Calculations on HfRuSb (space group F-43m) with isotropic Eliashberg theory in PBEsol yield a superconducting temperature by isotropic Eliashberg theory of 2.3 K. Calculations on LiHf2Re (space group Fm-3m) with isotropic Eliashberg theory in PBEsol yield a superconducting temperature by isotropic Eliashberg theory of 0.6 K.